{"compound": "diamond cubic elemental silicon", "space_group": "Fd-3m, #227", "system": "complex formed by a F interstitial defect and substitutional Au, net spin 2 μB at charge 0 and 1 μB at charge -1", "method": "HSE06", "remark": "it has rearranged away from the named sites; the spin is unsure; such energies were too low in their lab check", "vertical emission energy if radiative (electron capture at charge 0) [eV]": 0.08, "vertical photoionization energy (electron release from charge -1) [eV]": 0.48, "vertical emission energy if radiative (hole capture at charge -1) [eV]": 0.66, "vertical photoionization energy (hole release from charge 0) [eV]": 1.06}
{"compound": "wurtzite GaN", "space_group": "P63mc", "system": "interstitial Ag, net spin 1 μB at charge +2 and 0 μB at charge +1", "method": "HSE06", "remark": "such energies were too low in their lab check", "vertical emission energy if radiative (electron capture at charge +2) [eV]": 2.47, "vertical photoionization energy (hole release from charge +2) [eV]": 0.75}
{"compound": "4H-carborundum", "space_group": "P63mc, #186", "system": "substitutional Be impurity at the C site, on the quasi-cubic site of C, net spin 0 μB at charge +4 and 1 μB at charge +3", "method": "HISS", "remark": "it has rearranged away from the named sites; an unsure charge correction; such values missed their lab check", "vertical emission energy if radiative (electron capture at charge +4) [eV]": 2.07, "vertical photoionization energy (electron release from charge +3) [eV]": 3.17, "vertical emission energy if radiative (hole capture at charge +3) [eV]": 0.51, "vertical photoionization energy (hole release from charge +4) [eV]": 1.61}
{"compound": "monoclinic ZrO2", "space_group": "P21/c", "system": "Re on Zr's site, net spin 0 μB at charge +3 and 1 μB at charge +2", "method": "DD-r2SCAN", "remark": "the host also self-traps holes; such values missed their lab check", "vertical emission energy if radiative (hole capture at charge +2) [eV]": 0.80, "vertical photoionization energy (hole release from charge +3) [eV]": 2.64}
{"compound": "bixbyite In2O3", "space_group": "Ia-3", "system": "P on O's site, net spin 1 μB at charge +2 and 0 μB at charge +1", "method": "DD-r2SCAN", "remark": "it has rearranged away from the named sites; one charge is never the lowest (negative U); such values missed their lab check", "vertical emission energy if radiative (electron capture at charge +2) [eV]": 0.55, "vertical photoionization energy (electron release from charge +1) [eV]": 2.32}
{"compound": "monoclinic hafnium dioxide", "space_group": "P21/c, #14", "system": "N interstitial defect, net spin 0 μB at charge +1 and 1 μB at charge 0, in a metastable form at charge 0", "method": "r2SCAN", "remark": "the host also self-traps holes; such energies were too low in their lab check", "vertical emission energy if radiative (hole capture at charge 0) [eV]": 0.35}
{"compound": "α-quartz silicon dioxide", "space_group": "P3221, #154", "system": "substitutional Se impurity at the O site, net spin 2 μB at charge +2 and 1 μB at charge +1, in a metastable form at charge +1", "method": "r2SCAN", "remark": "the spin is unsure; such energies were too low in their lab check", "vertical emission energy if radiative (electron capture at charge +2) [eV]": 4.76, "vertical photoionization energy (hole release from charge +2) [eV]": 1.84}
{"compound": "beta-trisilicon tetranitride", "system": "substitutional S impurity at the N site, on the N site with 3 Si neighbours at a mean 1.73 Å, net spin 1 μB at charge 0 and 0 μB at charge -1", "method": "HSE06", "remark": "one charge is never the lowest (negative U); such energies were too low in their lab check", "vertical emission energy if radiative (electron capture at charge 0) [eV]": 0.73, "vertical photoionization energy (electron release from charge -1) [eV]": 3.39, "vertical emission energy if radiative (hole capture at charge -1) [eV]": 2.38, "vertical photoionization energy (hole release from charge 0) [eV]": 5.04}